Simulation summary

The (11-20) surface plane of SnHgCa (space group P63mc, no. 186) (9.6 Å thick film) was studied in MS-B86bl, where its ionization potential equals 3.41 eV.